Computed values

Calculations on an ordered monolayer of the phosphonic acid C8H19O3P (R-PO(OH)2 → RPO3* + H2, R = octyl) on bare (111)-oriented aluminum surface (grafting density 4.84 molecules/nm², 1 per simulation cell) with r2SCAN+rVV10 on rev-vdW-DF2 geometries (remark: not checked against measurements; a thicker slab binds a little more weakly; the molecules pull a cation off the surface, and may etch it) yield an energy change per molecule on reaction of the gas with the uncoated surface (negative if energy is released) of -4.63 eV.
With binary-encounter-Bethe (BEB) theory on G0W0 levels//ωB97X-D3(BJ), we obtain for gaseous InF2I (name: difluoroiodoindium) (remark: not checked against measurements) a total electron impact ionisation cross-section at 100 eV of 10.7 Å², a total electron impact ionisation cross-section at 200 eV of 9.03 Å², a total electron impact ionisation cross-section at 500 eV of 5.67 Å² and a total electron impact ionisation cross-section at 1000 eV of 3.55 Å².
Calculations on diffusion of the interstitial O along the coincidence interface of IrAl(110) with O-terminated α-quartz SiO2(0001) (commensurate 10:6 interface supercell, rotated 0°, SiO₂ strained 1.4%/-0.6%) with DFT (r2SCAN) (remark: this method missed its lab check; an idealized interface; metastable, as the host can rebuild around the defect) yield a segregation energy of the defect from the IrAl lattice interior (negative = trapped at the boundary) of -3.87 eV.
Calculations on a Zn atom (neighbours O at 1.94, 1.95 and 1.99 Å; H at 1.70 Å; nearest metal In at 3.04 Å; 1.7 Å from the defect) at an O vacancy holding one H (charge -1; as H on metal; the missing O was bonded to 2 In and 2 Zn; nearest metals Zn at 1.8 Å, Zn at 1.9 Å, In at 2.1 Å, In at 2.6 Å and Zn at 3.7 Å) in a-In–Ga–Zn–O with cation ratio In:Ga:Zn = 3:1:1 with LAK ΔSCF on r2SCAN geometries (remark: not checked against measurements; a learned potential made the glass; it may ionize in a larger cell; metals trap two of the electrons, and in HSE06 such forms are almost never as stable as charge +1; without the cell's charged background, about 0.2 eV higher per unit of positive charge) yield a Zn 2p chemical shift in binding energy, referenced to the average of all Zn sites in the defect-free film of 0.11 eV.
With RPBE+D4, we obtain for Mn dopant at the coincidence-site-lattice interface between Ru(0001) and two stacked graphene sheets (solute density one per 0.82 nm², 13:16 coincidence cell, 13.9° rotation, graphene strained by -1% and -1%) (remark: not checked against measurements; an idealized interface, with no sites tried inside the graphene; its dispersion energy is unsure; its electronic state is unsure) an E_seg,min (from a bulk Ru substitutional site, negative if bound) of -0.45 eV.
With DFT (LDA), we obtain for AlN, layered hexagonal, buckling suppressed by constraint, cation-site dopants Ca (8.33%) and Ti (8.33%) (on a wurtzite-phase (0001) template at +2% epitaxial strain, single quasirandom Al₄₀Ca₄Ti₄N₄₈ supercell) (remark: not checked against measurements) a lattice parameter a of 3.225 Å and a cell length c of 4.322 Å.
With HSE06 on r2SCAN geometries, we obtain for an In atom (bonded to 5 O; 3.07 Å from the defect) at interstitial H (charge -1; as a hydroxyl; nearest metals Zn at 2.5 Å, Zn at 2.7 Å, In at 2.8 Å, In at 2.8 Å and In at 2.9 Å) in amorphous InZnO_x (In/Zn = 5/1) (remark: such values missed their lab check, which had only other elements; a learned potential made the glass; it may ionize in a larger cell; metals trap two of the electrons, and in HSE06 such forms are almost never as stable as charge +1) a ¹¹⁵In quadrupolar coupling constant C_Q of 219 MHz.
With HSE06 ΔSCF on r2SCAN+rVV10 geometries, we obtain for a C atom (in a molecule with no bond to the surface; bonded to H, 2 C and Hf; one of 5 alike) of intact adsorbed HfCp(NMe2)3 on α-cristobalite SiO2(101) with 2.4 OSiMe3 and 2.4 OH per nm² (coverage 0.61 per nm²) (remark: its lab check passed, but had no case like this; one of several forms of this termination) a C 1s BE (vs. E_vac of the adsorbate-free surface, one-point calibration to experiment) of 289.30 eV.
Calculations on an ordered monolayer of the thiol C12H10S (R-SH → RS* + ½ H2, R = biphenyl-4-yl) on unmodified RuAl (110) surface (grafting density 3.19 molecules/nm², 2 per simulation cell) with rev-vdW-DF2 (remark: this kind of calculation missed its lab check; r2SCAN+rVV10's magnetism here may be an artefact; a ring has leant over, and binds through its carbons) yield a d_SAM (top uncoated-surface atom to top adsorbate atom, excl. H) of 7.5 Å.
Calculations on an I atom (in I3Ti; bonded to Ti, and to 3 Rh of the surface; one of 2 alike) of reacted TiI4 (split into I3Ti (on Rh) and I (on Rh)) on bare Rh(111) (coverage 1.01 per nm²) with r2SCAN+rVV10 (remark: other products may be lower) yield an I-Ti bond distance of 3.01 Å, a shortest I–Rh bond length to the surface of 2.68 Å, a longest I–Rh bond length to the surface of 2.88 Å and a vertical position with respect to the top non-H surface atom prior to adsorption of 2.3 Å.
With RPBE, we obtain for a dangling bond of N3≡Ga• type near the SiO₂ interface with both polar faces of GaN (0.7 Å into the GaN from interface 1, the Ga face, (0001), of GaN against SiO2, total charge 0, reaction: Ga• + HCl → Ga-Cl + H) (remark: one path at one site in one model; the released atom ends up bonded, not free; an end point may not be fully relaxed; more than one step, with one saddle converged; the path dips below its start; not checked against measurements) a ΔE‡ (forward) of 0.77 eV.
With PBE0-D3(BJ)/SMD//B3LYP-D4 with no outer waters, we obtain for the aqueous conversion of [Bi(HSO4)(H2O)7]²⁺ (dodecahedral, singlet, ligand bound by 1 sulfuryl O, protonated at sulfuryl O) to [Bi(HSO4)(H2O)6]²⁺ (square antiprismatic, singlet, ligand bound by 2 sulfuryl O, protonated at sulfuryl O) (balanced by liquid water; ligand, in any protonation state: sulfate) (remark: not checked against measurements) a standard-state Gibbs free energy change (25 °C) of 8.0 kJ/mol.
Calculations on the Nb_{Hf}-Zr_{Hf} associate in monoclinic HfO₂ [P2₁/c] (charge -1, spin 1, about C1 symmetry, nucleus: O with 3 Hf at 2.12 to 2.20 Å and 1 Nb at 2.25 Å, 2.25 Å from the atom with the most spin) with r2SCAN on HSE06 geometries (remark: in a test radical the isotropic part was over 25% off the all-electron value) yield a ¹⁷O hyperfine coupling (Axx + Ayy + Azz)/3 of -1.02 MHz and an anisotropic ¹⁷O hyperfine coupling constant b (A∥ = a + 2b) of 0.86 MHz.
With hybrid DFT (HSE06), we obtain for the Hf_{Al}-Hf_{Al} associate in α-Al₂O₃ [R-3c] (charge -1, spin 1/2, about Ci symmetry, nucleus: Al with 6 O at 1.84 to 2.00 Å, 2.91 Å from the atom with the most spin, mean of 2 alike) (remark: the isotropic part lacks core polarization) a ²⁷Al principal hyperfine constant Aii (smallest in magnitude) of 8.53 MHz, a principal ²⁷Al hyperfine coupling of second-largest magnitude of 8.92 MHz and a largest-magnitude principal component of A(²⁷Al) of 9.88 MHz.
Calculations on CNH₂ on Al-terminated Ni₂Al₃(10-11) with r2SCAN+rVV10//rev-vdW-DF2 (remark: the same calculation in rev-vdW-DF2 missed its lab check) yield a formation energy taking CH₄(g), NH₃(g) and H₂(g) as reference states of 1.03 eV.
With RPBE ΔSCF on r2SCAN+rVV10 geometries, we obtain for an O atom (bonded to C, and to Ru of the surface; one of 3 alike) of intact adsorbed Cr(CO)6 on bare Ru(0001) (coverage 0.99 per nm²) (remark: not checked against measurements; at best metastable, as a reacted form is lower) a BE(O 1s) + Φ(adsorbate-free surface) − BE(O 1s, O bonded to C in Cr(CO)₆ gas) of -3.97 eV.